Calculations on V_O in cubic yttrium sesquioxide (in its lowest form at each charge) with HSE06 (remark: not checked against measurements) yield a variation in defect formation energy with Fermi level at the top of the valence band, charge state +2, isotropic volume change of -1.5% of 42 meV, a variation in defect formation energy with Fermi level at the top of the valence band, charge state +2, isotropic volume change of +1.5% of -51 meV, a change in defect formation energy at -2% biaxial strain in the (001) plane, most favorable orientation, charge state +2, Fermi level at the VBM of 79 meV, a change in defect formation energy at +2% biaxial strain in the (001) plane, most favorable orientation, charge state +2, Fermi level at the VBM of 0 meV, a formation energy at -1% strain under [110] uniaxial stress relative to the unstrained crystal, charge state +2, energetically most favourable orientation, Fermi level at the valence band maximum of -6 meV and a formation energy at +1% strain under [110] uniaxial stress relative to the unstrained crystal, charge state +2, energetically most favourable orientation, Fermi level at the valence band maximum of -23 meV.